Simulation summary

Q: What does r²SCAN with half a core hole give for an O atom (neighbours Ga at 1.82 Å (which has 4 O), Ga at 1.83 Å (4 O), In at 2.10 Å (5 O)) in reduced-density amorphous InGaZnO4 (ρ = 5.53 g cm⁻³) (quenched structure 8, no defects, broadening of 1 eV, energy axis shifted so the ZnO peak matches experiment) (remark: such values missed their lab check; a learned potential made the glass)?
A: The oxygen K-edge photoabsorption onset (defined by σ reaching 0.25 Mb) is 532.48 eV, the O K-edge XAS centroid (528–548 eV) is 539.51 eV, the energy of the 1st of 2 peaks in the oxygen K-edge X-ray absorption spectrum is 533.7 eV and the O K-edge NEXAFS peak energy (2nd peak out of 2) is 538.0 eV.

Task: estimate the LAK with a full core hole on r²SCAN geometries result for an O atom (of a hydroxyl; neighbours Ga at 1.88 Å (which has 4 O), In at 2.11 Å (4 O); H at 1.005 Å; 1.0 Å from the defect) at interstitial H (charge +1; as a hydroxyl; nearest metals Ga at 2.4 Å, Ga at 2.5 Å, In at 2.6 Å, Ga at 2.7 Å and In at 3.0 Å) in amorphous In-Ga-Zn oxide (In:Ga:Zn = 1:2:1) (1 eV broadening, energy scale calibrated to ZnO's measured peak) (remark: such values missed their lab check; a learned potential made the glass).
Answer: oxygen K-edge photoabsorption onset (defined by σ reaching 0.25 Mb) 533.61 eV, O K-edge XAS centroid (528–548 eV) 539.77 eV, energy of the 1st of 2 peaks in the oxygen K-edge X-ray absorption spectrum 534.7 eV and O K-edge NEXAFS peak energy (2nd peak out of 2) 539.3 eV

Q: What does r²SCAN with half a core hole give for an O atom (neighbours Ga at 1.84 Å (which has 4 O), Ga at 1.86 Å (4 O), Ga at 2.05 Å (5 O), In at 2.50 Å (7 O)) in amorphous indium gallium zinc oxide with an atomic ratio of In:Ga:Zn = 1:4:1 (quenched structure 5, no defects, broadening of 1 eV, energy axis shifted so the ZnO peak matches experiment) (remark: such values missed their lab check; a learned potential made the glass)?
A: The oxygen K-edge photoabsorption onset (defined by σ reaching 0.25 Mb) is 533.57 eV, the O K-edge XAS centroid (528–548 eV) is 539.23 eV, the energy of the 1st of 2 peaks in the oxygen K-edge X-ray absorption spectrum is 535.5 eV and the O K-edge NEXAFS peak energy (2nd peak out of 2) is 540.1 eV.

Q: What does LAK with a full core hole on r²SCAN geometries give for an O atom (of a hydroxyl; neighbours Zn at 2.06 Å (which has 4 O), In at 2.23 Å (6 O), In at 2.31 Å (6 O); H at 0.980 Å; 0.98 Å from the defect) at interstitial H (charge +1; as a hydroxyl; nearest metals In at 2.6 Å, Zn at 2.6 Å, In at 2.7 Å, In at 3.1 Å and In at 3.2 Å) in amorphous In-Zn-O with In:Zn = 2:1 (1 eV broadening, energies calibrated against the measured ZnO peak) (remark: such values missed their lab check; a learned potential made the glass; includes a lasting rearrangement of the glass)?
A: The oxygen K-edge photoabsorption onset (defined by σ reaching 0.25 Mb) is 533.54 eV, the O K-edge XAS centroid (528–548 eV) is 539.37 eV and the position of the only O K-edge absorption peak is 538.0 eV.

Q: What does LAK with a full core hole on r²SCAN geometries give for an O atom (of a hydroxyl; neighbours Ga at 1.88 Å (which has 5 O), Zn at 1.90 Å (4 O); H at 0.989 Å; 0.99 Å from the defect) at interstitial H (charge +1; as a hydroxyl; nearest metals Ga at 2.4 Å, Zn at 2.5 Å, Zn at 2.6 Å, Ga at 2.7 Å and Ga at 3.0 Å) in amorphous Ga-Zn-O with Ga:Zn = 2:1 (1 eV broadening, energies calibrated against the measured ZnO peak) (remark: such values missed their lab check; a learned potential made the glass; includes a lasting rearrangement of the glass)?
A: The oxygen K-edge photoabsorption onset (defined by σ reaching 0.25 Mb) is 533.35 eV, the O K-edge XAS centroid (528–548 eV) is 540.07 eV, the energy of the 1st of 2 peaks in the oxygen K-edge X-ray absorption spectrum is 539.4 eV and the O K-edge NEXAFS peak energy (2nd peak out of 2) is 542.6 eV.

Q: What does LAK with a full core hole on r²SCAN geometries give for an O atom (neighbours Ga at 1.96 Å (which has 4 O), In at 2.22 Å (5 O), In at 2.27 Å (5 O), In at 2.30 Å (6 O); 2.42 Å from the defect) at an O vacancy (charge +2; the missing O was bonded to 4 In; nearest metals In at 2.2 Å, In at 2.4 Å, In at 2.6 Å, Ga at 2.7 Å and In at 2.8 Å) in amorphous indium gallium zinc oxide with an atomic ratio of In:Ga:Zn = 2:3:1 (1 eV broadening, energies calibrated against the measured ZnO peak) (remark: such values missed their lab check; a learned potential made the glass)?
A: The oxygen K-edge photoabsorption onset (defined by σ reaching 0.25 Mb) is 531.88 eV, the O K-edge XAS centroid (528–548 eV) is 538.29 eV, the energy of the 1st of 4 peaks in the oxygen K-edge X-ray absorption spectrum is 533.2 eV, the O K-edge NEXAFS peak energy (2nd peak out of 4) is 537.0 eV, the position of the 3rd of 4 oxygen K-edge X-ray absorption peaks is 543.7 eV and the O K-edge XAS peak position (4th of 4 peaks) is 547.0 eV.

Task: estimate the LAK with a full core hole on r²SCAN geometries result for an O atom (neighbours Ga at 1.93 Å (which has 4 O), Zn at 1.94 Å (4 O), Ga at 2.00 Å (3 O), Zn at 2.07 Å (4 O); 1.7 Å from the defect) at an O vacancy (charge 0; the missing O was bonded to 2 Ga and 1 Zn; nearest metals Ga at 1.4 Å, Zn at 1.8 Å, Ga at 2.0 Å, Zn at 3.1 Å and Zn at 3.2 Å) in amorphous Ga-Zn-O with Ga:Zn = 1:1 (1 eV broadening, energies calibrated against the measured ZnO peak) (remark: such values missed their lab check; a learned potential made the glass).
Answer: oxygen K-edge photoabsorption onset (defined by σ reaching 0.25 Mb) 532.30 eV, O K-edge XAS centroid (528–548 eV) 538.94 eV, energy of the 1st of 3 peaks in the oxygen K-edge X-ray absorption spectrum 533.5 eV, O K-edge NEXAFS peak energy (2nd peak out of 3) 536.4 eV and position of the 3rd of 3 oxygen K-edge X-ray absorption peaks 542.0 eV

Task: estimate the r²SCAN with half a core hole result for an O atom (neighbours Ga at 1.89 Å (which has 5 O), Ga at 1.90 Å (4 O), Zn at 1.95 Å (4 O), Zn at 2.32 Å (5 O)) in amorphous indium gallium zinc oxide with an atomic ratio of In:Ga:Zn = 1:3:2 (quenched structure 6, no defects, broadening of 1 eV, energy axis shifted so the ZnO peak matches experiment) (remark: such values missed their lab check; a learned potential made the glass).
Answer: oxygen K-edge photoabsorption onset (defined by σ reaching 0.25 Mb) 532.89 eV, O K-edge XAS centroid (528–548 eV) 539.06 eV and position of the only O K-edge absorption peak 538.3 eV